Computed values

1. Zn3(HPO4)(SeO3)2·H2O in P-1, no. 2: r2SCAN 4p orbital population per Se atom (occupied states) 2.1, occupied Se 4p band center relative to the valence band maximum -4.75 eV, 2p orbital population per O atom (occupied states) 5.1, occupied O 2p band center relative to the valence band maximum -3.11 eV
2. Sc6BiAs2Te3 in C2/m, no. 12: r2SCAN average interband dielectric loss factor ε″ over the 800–2500 nm band 15
3. Nb6VAl in Pm-3, no. 200: r2SCAN vanadium site moment 1.22 Bohr magnetons
4. C13H10NO2P in C2: r²SCAN+rVV10 hydrostatic pressure coefficient of the energy gap -241 meV/GPa, computed V(dE_g/dV) 2.39 eV, computed derivative of the smallest direct gap with respect to ln V 2.43 eV, hydrostatic bulk modulus 9.9 GPa
5. Hf3PdAu2Al3 in P-62m, no. 189: r2SCAN mean atoms-in-molecules (AIM) charge on Hf 1.72 e, mean atoms-in-molecules (AIM) charge on Pd -3.27 e, mean atoms-in-molecules (AIM) charge on Au -3.08 e, mean atoms-in-molecules (AIM) charge on Al 1.43 e
6. Er6Zn23Ge in Fm-3m, no. 225: r2SCAN mean Er Bader volume 16.2 Å³, mean Zn Bader volume 16.4 Å³, mean Ge Bader volume 26.9 Å³
7. Ba3Ni4In4 in I-43m, no. 217: r2SCAN Ba 5d partial density of states at the Fermi level per eV per Ba atom 0.47, Ni 3d partial density of states at the Fermi level per eV per Ni atom 0.66, In 5s partial density of states at the Fermi level per eV per In atom 0.045, In 5p partial density of states at the Fermi level per eV per In atom 0.60
8. YCu4Zn8 in I4/mmm, no. 139: r2SCAN 4d orbital population per Y atom (occupied states) 2.9, occupied Y 4d band centre relative to EF -2.22 eV, 3d orbital population per Cu atom (occupied states) 9.8, occupied Cu 3d band centre relative to EF -3.35 eV, 3d orbital population per Zn atom (occupied states) 10, occupied Zn 3d band centre relative to EF -7.54 eV